Calculated properties

TlCuO (I-4m2) / r2SCAN+U / enthalpy of formation: -0.64 eV atom⁻¹
TmGeO (P-3m1) / r2SCAN / enthalpy of formation: -2.42 eV atom⁻¹
AgCu2PSe4 (Pmn2_1) / r2SCAN / enthalpy of formation: -0.19 eV atom⁻¹
NiMn(CO3)2 (R-3) / r2SCAN+U / enthalpy of formation: -1.68 eV atom⁻¹
HoScRu2B4 (Pmn21) / r2SCAN / enthalpy of formation: -0.71 eV atom⁻¹
BNH2 (Pmma) / r2SCAN+rVV10 / enthalpy of formation: -0.58 eV atom⁻¹
W2CoNi4 (C2/m) / r2SCAN / enthalpy of formation: 0.03 eV atom⁻¹
RaNiSe3 (P6_3/mmc) / r2SCAN+rVV10 / enthalpy of formation: -1.02 eV atom⁻¹
PbBi2ThSi3O12 (P2_13) / r2SCAN / enthalpy of formation: -2.59 eV atom⁻¹
Ir2Te5 (P1) / r2SCAN+rVV10 / enthalpy of formation: -0.28 eV atom⁻¹
LiMg11HgAu5Al6O24 (P-1) / r2SCAN+rVV10 / enthalpy of formation: -2.55 eV atom⁻¹
Gd2W2MoO12 (P2_12_12_1) / HSE06 / enthalpy of formation: -2.63 eV atom⁻¹